When Ag substituting for Cu (site 1 of 5) in NiCu9 (P-6m2) (11.1% Ag) is calculated with PBEsol, the mean density of states in a window of roughly ±0.4 eV centred on E_F is 0.464 states/eV per atom, the net μ_spin per cell is 0.085 Bohr magnetons and the maximum site-projected spin moment is 0.097 Bohr magnetons. When Al₂Co₂Ga (P3m1) is calculated with LDA, the mean density of states in a window of roughly ±0.4 eV centred on E_F is 0.729 states/eV per atom. We ran PBE on Sb on the Si site (site 3 of 4) in LaSi₄Ti₃ (Pm) (25% Sb doping) and found that its mean density of states in a window of roughly ±0.4 eV centred on E_F is 0.652 states/eV per atom. When Ge on the Al site (next to 2 Ir and 6 Rh) in Al₃IrRh₂ (C2/m) (1 of 12 replaced) is calculated with LDA, the mean density of states in a window of roughly ±0.4 eV centred on E_F is 0.359 states/eV per atom. When a neutral Co-on-Ni antisite in Fe3Co2Ni (P4/mmm) (24-atom cell) is calculated with WC, the mean density of states in a window of roughly ±0.4 eV centred on E_F is 0.993 states/eV per atom, the spin polarisation of the electronic states near the Fermi level is -67.19 %, the net μ_spin per cell is 50.09 Bohr magnetons and the maximum site-projected spin moment is 2.735 Bohr magnetons. We ran PBE on Cu on the Li site (next to 2 Fe, 4 Li and 4 N) in lithium iron nitride (C2/c) (1 of 12 replaced) and found that its mean density of states in a window of roughly ±0.4 eV centred on E_F is 0.378 states/eV per atom, its spin polarisation of the electronic states near the Fermi level is -34.39 %, its net μ_spin per cell is 3.807 Bohr magnetons and its maximum site-projected spin moment is 1.012 Bohr magnetons. We ran vdW-DF-cx on N on the O site (site 1 of 6) in NbO₈V₃ (Pmm2) (12.5% N doping) and found that its mean density of states in a window of roughly ±0.4 eV centred on E_F is 0.348 states/eV per atom, its spin polarisation of the electronic states near the Fermi level is 19.38 %, its net μ_spin per cell is 0.761 Bohr magnetons and its maximum site-projected spin moment is 0.614 Bohr magnetons. When a neutral Si vacancy (next to 5 Si, 3 Ta and 2 W) in TaWSi4 (Cmmm) (36-atom cell) is calculated with PBE, the mean density of states in a window of roughly ±0.4 eV centred on E_F is 0.336 states/eV per atom. When MoNbS₄ (P3̄m1) is calculated with PBE+D3(BJ) (remark: doubtful), the mean density of states in a window of roughly ±0.4 eV centred on E_F is 0.351 states/eV per atom. When Sb on the Mo site in MoNbS₂Se₂ (P3m1) (1 of 4 replaced) is calculated with GFN1-xTB (tight binding) (remark: doubtful: it relaxed to a cell whose proportions differ from the given one's by over 8%), the mean density of states in a window of roughly ±0.4 eV centred on E_F is 0.725 states/eV per atom. We ran PBE on CoCu (P3̄m1) and found that its mean density of states in a window of roughly ±0.4 eV centred on E_F is 0.766 states/eV per atom, its spin polarisation of the electronic states near the Fermi level is -56.30 % and its maximum site-projected spin moment is 1.739 Bohr magnetons. When lacunar spinel GaNb₄Se₈ is calculated with RPBE (remark: doubtful), the mean density of states in a window of roughly ±0.4 eV centred on E_F is 0.470 states/eV per atom.